Computed values

* ZnPtSc [P-62m]: r2SCAN theoretical density 9.790 g cm⁻³, mean nearest-neighbour distance 2.669 Å, unit cell dimension a 7.019 Å, lattice parameter c 3.643 Å, mean Zn-site bond distance (CN = 10) 2.870 Å
* Al3ZnNi4 [P4/mmm]: HSE06 average DOS within approximately ±0.2 eV of the Fermi level 0.301 states/eV per atom
* TaNb4CN4 [P-6m2]: rev-vdW-DF2 atomic volume 11.1 A^3/atom
* ordered AlP0.5Sb0.5 [Cm], at the lattice parameters of Ga2PSb: r2SCAN mean nearest-neighbour distance 2.437 Å, mean Al-site bond distance (CN = 4) 2.511 Å
* TaIr [I41/amd]: HSE06 (remark: without LO-TO splitting) highest-frequency Γ mode without LO–TO splitting 220 cm^-1
* Cd2SnPbGe2P2As2 [P1]: r2SCAN theoretical density 6.144 g cm⁻³, mean nearest-neighbour distance 2.524 Å, unit cell dimension a 6.379 Å, cell parameter along the b axis 6.550 Å, lattice parameter c 6.651 Å, average distance from Sn to its 4 nearest neighbors 2.706 Å
* GaTi2Ge3 [Amm2], (001) plane strained biaxially by +2.4%: HSE06 atomic volume 16.2 A^3/atom
* Al2CuLiTe4 [I-4]: MS0 formation energy from the elements -0.60 eV/atom
* SnCGeSi5 [Pmm2], +2.25% shear strain between [001] and [010]: r2SCAN mean nearest-neighbour distance 2.199 Å, smallest first-neighbour distance of germanium 2.182 Å, longest Ge–neighbour distance in the first coordination sphere 2.388 Å
* AuRb2Cl [Fm-3m]: r2SCAN directional harmonic mean hole mass ⟨1/mh*⟩⁻¹ 1.302 m_0
* ZrNiSi [P-62m]: r2SCAN+rVV10+SOC atomic volume 14.8 A^3/atom
* Pb3SnS3Se [Pmmm]: WC atomic volume 26.4 A^3/atom
* SrHN [Pnma]: GW (G0W0@PBE) calculated E_gap 3.25 eV
* PbNi3 [P63/mmc]: MACE-MPA-0 (machine-learned potential) bulk modulus B0 115 GPa
* indium selenoiodide (InSeI) [C2/m]: BEEF-vdW calculated E_gap 1.27 eV
* Hf2YN3 [P-3m1]: HSE03+SOC calculated E_gap 0.00 eV
* Bi2Ti3 [R-3m]: r2SCAN average DOS within approximately ±0.2 eV of the Fermi level 0.689 states/eV per atom
* Ca2AuIn3 [Cm]: PBEsol bulk modulus B0 53 GPa
* ScSeCl [Pmmn]: SevenNet-l3i5+D3(BJ) (machine-learned potential) G_VRH 17.35 GPa, Young's modulus (Voigt–Reuss–Hill average) 44.73 GPa, ν (Hill average) 0.289
* ordered Sn0.5Ge2.5Pb [R3m]: HSE12 calculated E_gap 0.00 eV
* Zn2SSe [I-42d]: BLYP (remark: doubtful: the differences between the cells may be largely numerical noise or rounding) lowest optical phonon frequency at Γ (imaginary shown as negative) 54.68 cm^-1
* NbAgCo4 [F-43m]: r2SCAN+SOC average DOS within approximately ±0.2 eV of the Fermi level 1.084 states/eV per atom, max. atomic spin moment ms 1.601 Bohr magnetons, maximum absolute local orbital moment 0.072 Bohr magnetons
* Al3InP3Sb [P3m1]: LDA θD^el 375.3 K
* InGaAsBi [P-4m2]: HSE06 elastic tensor component C33 76.28 GPa, elastic tensor component C44 32.66 GPa, ν (Hill average) 0.270, polycrystalline longitudinal sound velocity 3.620 km/s, transverse wave speed cT in a polycrystalline solid 2.032 km/s, θD^el 216.4 K